Computed values

| crystal | symmetry | case | experiment | method | remark | surface energy σ [J/m²] |
|---|---|---|---|---|---|---|
| InGaAlP3 (11-20) | #156 | 4.0 Å film | - | DFT-PBE | - | 0.54 |
| CdHgSTe (11-20) | #156 | 6.7 Å film | - | r2SCAN+D4 | doubtful: it includes the strain energy of another functional's geometry | 0.25 |
| W2MoSi6 (001) | #69 | 20.4 Å film | - | MACE-MPA-0 (machine-learned potential) | - | 1.95 |
| Fe (110) | #225 | 6.0 Å film | Fe (Im-3m): mean surface energy 1.95 J/m² (in ultra high vacuum or helium) | PET-OMat-S (machine-learned potential) | - | 2.67 |
| TiPtSi | Pnma | (001) surface, 11.1 Å film | - | PW91 | doubtful: it includes the strain energy of another functional's geometry | 2.34 |
| Be2CdZnTe3Se (010) | #8 | 6.2 Å film | - | DFT-r2SCAN | doubtful: it includes the strain energy of another functional's geometry | 0.36 |
| GeSiO4 (100) | #65 | 15.2 Å film | - | DFT-PBEsol | - | 1.29 |
| Rb2NiTe2 (010) | #71 | 16.3 Å film | - | PET-MAD-S 1.6 (machine-learned potential) | - | 0.43 |
| hydrophilite (CaCl2) | - | (001) facet, 10.3 Å film | - | DFT (LDA) | doubtful: it includes the strain energy of another functional's geometry | 0.51 |
| PtNiSi2 (100) | #31 | 3.5 Å film | - | DFT-PBE | - | 1.55 |
| GeTe (001) | #62 | 4.3 Å film | - | DFT (LDA) | doubtful: it includes the strain energy of another functional's geometry | 0.39 |
| tetragonal Pt2Si (100) | - | 3.9 Å film | - | DFT-PBEsol | - | 1.80 |
| HfZrTiN3 (010) | #44 | 8.9 Å film | - | PET-MAD-S 1.6 (machine-learned potential) | - | 1.36 |
| HfNb2Zr3C3N3 | P31m | (10-10) surface, 9.5 Å film | - | DFT-PBE | - | 2.81 |
| SrGa4 | I4/mmm | (100) surface, 6.6 Å film | - | DFT-PBE | doubtful: it includes the strain energy of another functional's geometry | 0.60 |
| ZrSiC2 (11-20) | #156 | 8.3 Å film | - | DFT-PBEsol | - | 1.30 |
| MoGeSi (100) | #107 | 11.4 Å film | - | DFT-PBE | doubtful: it includes the strain energy of another functional's geometry | 2.25 |
| wurtzite MgTe (10-10) | - | 12.0 Å film | - | DFT-PBE | - | 0.29 |
| rutile SnO2 | P42/mnm | (001) surface, 9.7 Å film | - | revPBE+D3(BJ) | - | 2.12 |
| Cs2LiVS4 (100) | #70 | 5.8 Å film | - | revPBE | doubtful: it includes the strain energy of another functional's geometry | 0.65 |
| WN | P63mc | (10-10) surface, 10.0 Å film | - | MACE-MPA-0 (machine-learned potential) | - | 1.82 |
| C49 HfSi2 (001) | #63 | 7.3 Å film | - | vdW-DF | doubtful: it includes the strain energy of another functional's geometry | 1.33 |
| Cd3HgSeTe3 | R3m | (11-20) surface, 4.5 Å film | - | PET-MAD-S 1.6 (machine-learned potential) | - | 0.22 |
| α-CdSO4 (100) | - | 6.6 Å film | - | PW91 | doubtful: it includes the strain energy of another functional's geometry | 0.32 |
| low-temperature Ni3Sn2 (001) | - | 16.4 Å film | - | PET-OMat-S (machine-learned potential) | - | 1.18 |
| GaAlO3 (0001) | #148 | 8.8 Å film | - | DFT-PBEsol | - | 1.12 |
| L12 CoPd3 (111) | - | 8.9 Å film | - | DFT-PBE | - | 1.36 |
| ScAlN2 | P3m1 | (11-20) surface, 10.0 Å film | - | r2SCAN+rVV10 | doubtful: it includes the strain energy of another functional's geometry | 1.71 |
| Li4RhH4 (001) | #87 | 8.1 Å film | - | PBE+rVV10L | doubtful: it includes the strain energy of another functional's geometry | 0.75 |
| NiAs-type CrTe | P63/mmc | (10-10) surface, 14.0 Å film | - | DFT (LDA) | doubtful: it includes the strain energy of another functional's geometry | 0.78 |
| LaPd2In | P63/mmc | (10-10) surface, 12.0 Å film | - | DFT-r2SCAN | doubtful: it includes the strain energy of another functional's geometry | 1.32 |
| HgZnSe2 (11-20) | #156 | 6.3 Å film | - | PET-OMat-S (machine-learned potential) | - | 0.15 |